DFT results

CaIn3Y5 (No. 193) by r²SCAN (remark: the magnetic order is undecided) => net magnetization 0.20 Bohr magnetons per atom
La6MoO12 (No. 148) by r²SCAN+U => modulus of elasticity in shear 54 GPa, modulus of elasticity in tension 142 GPa
VS (P63/mmc), interstitial Ga by r²SCAN => effective volume of one added gallium atom 27.5 Å3, M_tot(host cell + one Ga atom) − M_tot(host cell) 1 μB
chalcopyrite magnesium germanium diphosphide by an optimally tuned hybrid (PBE-based, with a spin-orbit correction) => theoretical optimally tuned hybrid-functional separation between the lowest direct gap and the fundamental gap 0.00 eV
KAu2Cd3 (C2/m) by LDA => mean atomic volume 24.3 A^3/atom
Na2La2Pd24As16O (Amm2), no spin by r²SCAN => crystallographic density D_x 8.98 g/cm3, E_coh per atom 4.01 eV per atom, total density of states (TDOS) at E_F 0.448 per eV per atom
UFeGa5 (P4/mmm), (001) surface by r²SCAN (remark: on (001), next to Fe) => dissociation barrier of adsorbed NH3 (r2SCAN) 1.29 eV, dissociative adsorption barrier of gas-phase NH3 (r2SCAN) 0.43 eV, energy of the NH3 dissociation transition state with the r2SCAN functional 0.432 eV
monoclinic InGaO3 (C2/m), neutral O vacancy by r²SCAN => change in total supercell magnetisation on introducing a vacancy 0.00 μB
tetragonal dibarium magnesium disilicate by r²SCAN => crystallographic density D_x 4.24 g/cm3, ΔE vs. competing phases -18 meV/atom, E_coh per atom 6.14 eV per atom; vs measured: Ba2MgSi2O7 (phase not stated): density = 4.26 g/cm³ (Eu-doped)
AgBi2Ho (No. 129), (001) facet by r²SCAN => oxygen adsorption energy calculated with the r²SCAN functional -1.157 eV, energy of adsorption of OOH (r²SCAN meta-GGA) 1.66 eV, r2SCAN adsorption energy of O relative to that of OOH -2.81 eV
Ti3C2 MXene (P63/mmc) by r²SCAN => crystallographic density D_x 4.53 g/cm3, ΔE vs. competing phases 89 meV/atom, E_coh per atom 6.67 eV per atom, total density of states (TDOS) at E_F 0.27 per eV per atom
Ca6Pd5 (C2/m), (100) surface by RPBE => RPBE adsorption energy of H -0.35 eV, CO adsorption energy (RPBE) -0.97 eV, ΔE(*H) − ΔE(*CO) (GGA-RPBE) 0.62 eV
InLa24O48Ti7 (No. 1) by HSE => mean atomic volume 16.3 A^3/atom
Ge2Ni2Tm (No. 139) by r²SCAN => mean atomic volume 15.5 A^3/atom
Ga2O4V (No. 91) by HSE => theoretical direct gap E_g^dir 1.20 eV, crystallographic density D_x 5.81 g/cm3, ΔE vs. competing phases 45 meV/atom
AsNb3 (No. 223) by r²SCAN => formation energy -0.43 eV per atom
Cu2GeHgS3Te (No. 8), molybdenum-on-copper substitution (Mo_{Cu}) by r²SCAN, against HSE06's band edges => trap depth of the deepest defect level, relative to the nearest band edge 0.21 eV, peak emission energy E_em of the defect 0.47 eV, defect capture barrier E_b (classical) 0.33 eV
CdGaSbTe (No. 160) by the study of doping limits (r²SCAN+rVV10, against HSE06's band edges) => n-type doping limit below the conduction band minimum -0.37 eV, E_F − E_V at the p-type doping limit -0.05 eV, lower of the n-type and p-type doping limits -0.37 eV
As4Rb2Zn5 (No. 63), temperature: 300 by r²SCAN => c-axis lattice thermal conductivity at 300 K from the Boltzmann transport equation with r2SCAN 1.60 W/m-K
HgMg15S8Te8 (No. 5), (20-3) facet by r²SCAN => γ_surf 0.46 J m⁻²
SrCa3O4 (Pm-3m) by r²SCAN0 => net magnetization 0.00 Bohr magnetons per atom
Bi24Sb7Te48Zr (No. 8) by r²SCAN+rVV10 => largest local moment 0.44 μB, spontaneous magnetization 0.00 T, FM stabilisation energy against the most favourable competing order -2 meV per magnetic atom
S3Sb3Se (No. 2) by r²SCAN+D4 => mean atomic volume 28.1 A^3/atom
monoclinic dilithium carbonate, (001) facet by r²SCAN+rVV10 => γ_surf 0.36 J m⁻²